Computed values

When LaNiC2 (I4_1md) is calculated with DFT (r2SCAN), the K_0 is 134 GPa.